First-principles data

transition-state theory on rev-vdW-DF2//r²SCAN+rVV10 predicts that tris(dimethylamino)silane adsorbed on a full inhibitor layer of butanethiol (bound by BuSH → C4H9S* + ½ H2; 6.1 per nm²), less one molecule per cell, on clean W(110) (surface cell area 1.48 nm², p = 10 Pa) (remark: not checked against measurements; the reference layer relaxed to a lower form; with estimated vibrations) has a log10(θ) at adsorption-desorption equilibrium for the intact molecule, 250 °C, reactions ignored of -10.4.
transition-state theory on r²SCAN+rVV10 predicts that HfCl4 adsorbed on a full inhibitor layer of (dimethylamino)trimethylsilane (bound by SiMe3(NMe2) → SiC4H12N* + CH3*; 1.1 per nm²) on bare WC(0001) with W termination (slab cell with a surface area of 0.88 nm²) (remark: not checked against measurements; with estimated vibrations) has a molecular desorption activation energy from the local Arrhenius slope at 250 °C of 1.74 eV, a log10 of the prefactor of molecular desorption in s⁻¹ at 250 °C of 17.5, a log10(k<sub>des</sub>/s⁻¹) for molecular desorption at 150 °C of -3.3, a log10(k<sub>des</sub>/s⁻¹) for molecular desorption at 250 °C of 0.7 and a log10(k<sub>des</sub>/s⁻¹) for molecular desorption at 350 °C of 3.4.
transition-state theory on HSE06-D3(BJ)//r²SCAN+rVV10 gives the reaction Ru(dmbd)(CO)3 → Ru(dmbd)(CO)2* + CO (Ru(dmbd)(CO)3 = tricarbonyl(2,3-dimethylbutadiene)ruthenium) on hydroxylated h-La<sub>2</sub>O<sub>3</sub>(0001) with 10.0 OH nm⁻² (surface cell area 1.20 nm², p = 10 Pa) (remark: r2SCAN+rVV10 missed its lab check on sticking probabilities; a lower path may exist; the slab has a lower form; the surface has many forms, and lower ones may exist) an Arrhenius activation energy at 250 °C, relative to the adsorbed state of 1.55 eV, a log k (base 10, k in s⁻¹) for the surface reaction from the adsorbed state at 250 °C of -2.4, a base-10 logarithm of the reverse rate coefficient in s⁻¹ at 250 °C of 3.2 and a log10 of the reactive uptake coefficient at 250 °C of -11.5.
transition-state theory on optB88-vdW//r²SCAN+rVV10 gives HfCl4 adsorbed on a full inhibitor layer of aniline (bound by aniline → C6H6N* + ½ H2; 3.3 per nm²), less one molecule per cell, on clean Ru(10-10) (surface cell area 0.92 nm², p = 10 Pa) (remark: not checked against measurements; its electronic state is in doubt; r2SCAN+rVV10's magnetism here may be an artefact; with estimated vibrations) a log10(θ) at adsorption-desorption equilibrium for the intact molecule, 250 °C, reactions ignored of 0.0.
rev-vdW-DF2//r²SCAN+rVV10 predicts that the reaction Ru(tmm)(CO)3 → Ru(CO)3* + tmm* (Ru(tmm)(CO)3 = tricarbonyl(trimethylenemethane)ruthenium) on clean Cu(111) (slab cell with a surface area of 0.88 nm²) (remark: r2SCAN+rVV10 missed its lab check on barriers; a lower, reacted state exists; crowded by its periodic images; the saddle covers only part of the step; the saddle may be that of another motion) has a reaction barrier from the adsorbed state of 0.19 eV.
transition-state theory on HSE06-D3(BJ)//r²SCAN+rVV10 gives HfCl4 adsorbed on a full inhibitor layer of aniline (bound by aniline → C6H6N* + H*; 2.7 per nm²), less one molecule per cell, on pristine amorphous Al<sub>2</sub>O<sub>3</sub> (slab cell with a surface area of 1.11 nm²) (remark: not checked against measurements; one patch of a glass that a learned potential made; with estimated vibrations) a molecular desorption activation energy from the local Arrhenius slope at 250 °C of 2.04 eV, a log10(k<sub>des</sub>/s⁻¹) for molecular desorption at 150 °C of -6.3, a log10(k<sub>des</sub>/s⁻¹) for molecular desorption at 250 °C of -1.6 and a log10(k<sub>des</sub>/s⁻¹) for molecular desorption at 350 °C of 1.5.
transition-state theory on ωB97M-V//r²SCAN+rVV10 predicts that H2 adsorbed on Si(100)-(2×1), with one H on each dimer atom, carrying the product of Si-H* + MoCp2H2 → Si-MoH2(C5H5)* + CpH (surface cell area 1.18 nm², p = 10 Pa) (remark: not checked against measurements; the precursor's own reaction is doubtful) has a log10(θ) at adsorption-desorption equilibrium for the intact molecule, 250 °C, reactions ignored of -6.4.
transition-state theory on ωB97M-V//r²SCAN+rVV10 predicts that the reaction Ge2H6 → GeH3* + GeH3* on a-HfO<sub>2</sub> with a surface OH coverage of 6.7 per nm² (surface cell area 1.19 nm², p = 10 Pa) (remark: r2SCAN+rVV10 missed its lab check on sticking probabilities; a lower path may exist; one patch of a glass that a learned potential made; with estimated vibrations) has a log k (base 10, k in s⁻¹) for the surface reaction from the adsorbed state at 250 °C of 0.8.
transition-state theory on r²SCAN+rVV10 predicts that WOCl4 adsorbed on a full inhibitor layer of aniline (bound by aniline → C6H6N* + ½ H2; 4.5 per nm²), less one molecule per cell, on bare TiN(100) slab (surface cell area 1.78 nm², p = 10 Pa) (remark: not checked against measurements; with estimated vibrations) has a log10(θ) at adsorption-desorption equilibrium for the intact molecule, 400 °C, reactions ignored of 0.0.
optB88-vdW//r²SCAN+rVV10 predicts that the reaction Ru(EtCp)2 → Ru(EtCp)* + EtCp* (Ru(EtCp)2 = bis(ethylcyclopentadienyl)ruthenium) at a full inhibitor layer of aniline (bound by aniline → aniline*; 1.3 per nm²) on clean Ir(111) (slab cell with a surface area of 1.59 nm²) (remark: not checked against measurements; from a constrained structure, not a true saddle; the top may be a constrained point on the way into the layer) has a transition-state energy referenced to the reactants at infinite separation of -0.55 eV and a ΔE‡ shift of the TS level by the inhibitor (inhibited − uninhibited, best site on each) of 1.39 eV.
transition-state theory on rev-vdW-DF2//r²SCAN+rVV10 predicts that MoCl5 adsorbed on a full inhibitor layer of (dimethylamino)trimethylsilane (bound by SiMe3(NMe2) → SiC3H9* + C2H6N*; 1.1 per nm²) on Mo(110), with half a layer of O in threefold hollows (2×1) (1.82 nm² cell) (remark: not checked against measurements; with estimated vibrations) has a molecular desorption activation energy from the local Arrhenius slope at 400 °C of 2.17 eV, a log10(k<sub>des</sub>/s⁻¹) for molecular desorption at 250 °C of -3.3, a log10(k<sub>des</sub>/s⁻¹) for molecular desorption at 400 °C of 1.4 and a log10(k<sub>des</sub>/s⁻¹) for molecular desorption at 550 °C of 4.4.
rev-vdW-DF2//r²SCAN+rVV10 predicts that the reaction O-H* + CoCp(CO)2 → O-Co(CO)2* + CpH (CoCp(CO)2 = dicarbonyl(cyclopentadienyl)cobalt) at a full inhibitor layer of (dimethylamino)trimethylsilane (bound by SiMe3(NMe2) + H* → SiC3H9* + C2H7N; 2.8 per nm²), less one molecule per cell, on a-SiO<sub>2</sub> with a surface OH coverage of 4.1 per nm² (slab cell with a surface area of 1.45 nm²) (remark: not checked against measurements; one patch of a glass that a learned potential made; the slab has a lower form) has a transition-state energy referenced to the reactants at infinite separation of 1.62 eV, a reaction barrier from the adsorbed state of 2.21 eV, a ΔE‡ shift of the TS level by the inhibitor (inhibited − uninhibited, best site on each) of 0.47 eV, a final-state energy with products adsorbed, relative to reactants at infinite separation of 0.83 eV and an overall energy change of reaction from isolated reactants to isolated products of 1.76 eV.
rev-vdW-DF2//r²SCAN+rVV10 gives the reaction Mo(CO)6 → Mo(CO)5* + CO on Ge(100)-(2×1):H with one H per dimer atom (slab cell with a surface area of 1.28 nm²) (remark: not checked against measurements) a final-state energy with products adsorbed, relative to reactants at infinite separation of 0.53 eV, an overall energy change of reaction from isolated reactants to isolated products of 0.58 eV and an energy required to desorb the gaseous product of 0.05 eV.
transition-state theory on rev-vdW-DF2//r²SCAN+rVV10 gives MoCl5 adsorbed on a full inhibitor layer of acetylacetone (enol) (bound by Hacac + OH* → C5H7O2* + H2O; 2.5 per nm²) on non-crystalline RuO<sub>2</sub> skin on Ru(0001) carrying 3.8 OH groups per nm² (native oxide of ruthenium, modelled) (slab cell with a surface area of 1.57 nm²) (remark: not checked against measurements; its electronic state is in doubt; one patch of a glass that a learned potential made; with estimated vibrations) a molecular desorption activation energy from the local Arrhenius slope at 400 °C of 1.52 eV, a log10(k<sub>des</sub>/s⁻¹) for molecular desorption at 250 °C of 4.4, a log10(k<sub>des</sub>/s⁻¹) for molecular desorption at 400 °C of 7.7 and a log10(k<sub>des</sub>/s⁻¹) for molecular desorption at 550 °C of 9.7.
r²SCAN+rVV10 predicts that the reaction O-H* + MoO2(acac)2 → O-MoO2(acac)* + Hacac (MoO2(acac)2 = bis(acetylacetonato)dioxomolybdenum) on hydroxylated m-ZrO<sub>2</sub>(-111) with 4.5 bridging OH/nm² (slab cell with a surface area of 1.33 nm²) (remark: this method missed its lab check on barriers) has a transition-state energy referenced to the reactants at infinite separation of -1.19 eV.
transition-state theory on optB88-vdW//r²SCAN+rVV10 gives the reaction Ru(C5H5)* + H2 → RuH* + CpH on amorphous WO3 with 4.1 OH per nm² (a model of tungsten's native oxide), carrying the product of O-H* + RuCp2 → O-Ru(C5H5)* + CpH (surface cell area 1.46 nm², p = 10 Pa) (remark: not checked against measurements; one patch of a glass that a learned potential made; the precursor's own reaction is doubtful; with estimated vibrations) an Arrhenius activation energy at 250 °C, relative to the adsorbed state of 1.11 eV, a log k (base 10, k in s⁻¹) for the surface reaction from the adsorbed state at 250 °C of -0.9, a base-10 logarithm of the reverse rate coefficient in s⁻¹ at 250 °C of 5.9, an Arrhenius desorption energy E<sub>des</sub> of the gaseous product, T = 250 °C of 3.11 eV, a log10 of the first-order rate constant for desorption of the gaseous product in s⁻¹ at 250 °C of -11.7 and a log10 of the forward rate per site in s⁻¹ at 250 °C, ignoring the reverse reaction of -7.6.
transition-state theory on HSE06-D3(BJ)//r²SCAN+rVV10 gives the reaction Mo(CO)6 → Mo(CO)5* + CO at a full inhibitor layer of octylphosphonic acid (bound by OctPO3H2 + NH2* → PC8H18O3* + NH3; 4.3 per nm²), less one molecule per cell, on amorphous Si3N4 with 4.3 NH2 and 4.3 NH per nm² (1.16 nm² cell, gas at 10 Pa) (remark: not checked against measurements; a structure isn't fully relaxed; from a constrained structure, not a true saddle; its edge-sharing tetrahedra may be unusually reactive; one patch of a glass that a learned potential made; the reference layer relaxed to a lower form; the slab has a lower form; with estimated vibrations) a log k (base 10, k in s⁻¹) for the surface reaction from the adsorbed state at 250 °C of -47.3.
optB88-vdW//r²SCAN+rVV10 predicts that the reaction HfCl4 → HfCl3* + Cl* at a full inhibitor layer of pyridine (bound by pyridine → C5H4N* + ½ H2; 5.2 per nm²) on bare TaN(100) (cubic, distorted) (slab cell with a surface area of 1.54 nm²) (remark: not checked against measurements; from a constrained structure, not a true saddle; its electronic state is in doubt; the ideal slab's distortion is peculiar to this cell; the reference layer relaxed to a lower form; the top may be a constrained point on the way into the layer) has a reaction barrier from the adsorbed state of 2.46 eV.
transition-state theory on optB88-vdW//r²SCAN+rVV10 gives the reaction MoCl5 → MoCl4* + Cl* (opening one of the surface's Si-Ge bonds) on Si<sub>0.5</sub>Ge<sub>0.5</sub>(100)-(2×1):H (1 H per dimer atom) (surface cell area 1.22 nm², p = 10 Pa) (remark: r2SCAN+rVV10 missed its lab check on sticking probabilities; a higher saddle may lie on the way; its electronic state is in doubt; one random arrangement of the alloy; other bonds change too; with estimated vibrations) a log k (base 10, k in s⁻¹) for the surface reaction from the adsorbed state at 250 °C of 3.0.
transition-state theory on optB88-vdW//r²SCAN+rVV10 gives the reaction [C6H5N]H* + Hf(NMe2)4 → [C6H5N]Hf(NMe2)3* + HNMe2 (Hf(NMe2)4 = tetrakis(dimethylamido)hafnium) at a full inhibitor layer of aniline (bound by aniline → C6H6N* + H*; 3.6 per nm²) on bare CoSi<sub>2</sub>(111) slab with a Si-Co-Si top trilayer (surface cell area 1.10 nm², p = 10 Pa) (remark: not checked against measurements; from a constrained structure, not a true saddle; with estimated vibrations) a log k (base 10, k in s⁻¹) for the surface reaction from the adsorbed state at 250 °C of -48.4.
transition-state theory on r²SCAN+rVV10 gives the reaction [C2H3O2]* + CoCp2 → C5H5* + [C2H3O2]Co(C5H5)* (CoCp2 = bis(cyclopentadienyl)cobalt) at a full inhibitor layer of acetic acid (bound by AcOH → C2H3O2* + ½ H2; 6.8 per nm²) on clean Co(0001) (surface cell area 1.47 nm², p = 10 Pa) (remark: not checked against measurements; a structure isn't fully relaxed; from a constrained structure, not a true saddle; the final products' energy is unknown; with estimated vibrations) a log10 of the net turnover frequency in s⁻¹ at 150 °C, neglecting competing reactions of -41.0, a log10 of the net turnover frequency in s⁻¹ at 250 °C, neglecting competing reactions of -33.4 and a log10 of the net turnover frequency in s⁻¹ at 350 °C, neglecting competing reactions of -28.2.
transition-state theory on rev-vdW-DF2//r²SCAN+rVV10 gives the reaction Mo(cht)(CO)3 → C10H7MoO3* + H* (by C-H scission, and then H2O leaves to the gas, taking the surface's OH with it; Mo(cht)(CO)3 = tricarbonyl(cycloheptatriene)molybdenum) on OH-terminated wz-CoO(0001), 5.7 bridge-bonded OH per nm², a model for cobalt's native oxide (surface cell area 1.40 nm², p = 10 Pa) (remark: this method missed its lab check on sticking probabilities; a lower path may exist; includes a rearrangement of the surface; the adsorbed molecule has a nearly broken bond; this method nearly closes the oxide's gap) an Arrhenius activation energy at 250 °C, relative to the adsorbed state of 1.29 eV and a log k (base 10, k in s⁻¹) for the surface reaction from the adsorbed state at 250 °C of -0.1.
r²SCAN+rVV10 predicts that H2 adsorbed on a-TiO<sub>2</sub> (4.1 OH/nm²) after the reaction O-H* + Mo(NtBu)2(NMe2)2 → O-Mo(NtBu)2(NMe2)* + HNMe2 (slab cell with a surface area of 1.46 nm²) (remark: one patch of a glass that a learned potential made; the precursor's own reaction is doubtful) has a Δμ<sub>z</sub> of the cell on adsorption, with z along the outward normal and positive meaning positive end outward of 0.11 e Å, a zero-point energy correction to the adsorption energy of 0.10 eV and an adsorption entropy ΔS<sub>ads</sub> at 250 °C and 1 bar, harmonic approximation of -100 J/(mol K).
optB88-vdW//r²SCAN+rVV10 gives the reaction C2H3O2* + H2O → AcOH + OH* at a full inhibitor layer of acetic acid (bound by AcOH → C2H3O2* + H*; 3.2 per nm²) on bare C54 TiSi<sub>2</sub>(001) surface (slab cell with a surface area of 1.57 nm²) (remark: r2SCAN+rVV10 missed its lab check on layers' densities and losses; includes a rearrangement of the surface; the slab has a lower form) a reaction barrier from the adsorbed state of 0.70 eV.